When a sheet of Sc3CF3 (R-3) (1 layer) is calculated with r²SCAN+D3(BJ)-ATM, the DOS near E_F (about ±0.2 eV) is 0.409 states/eV per atom. We ran PBEsol on Ta substituting for Sn in Sn2TiO4 (P42/mbc) (1 in 8) (remark: doubtful: the cell isn't fully relaxed) and found that its energy of substitution is 0.46 eV.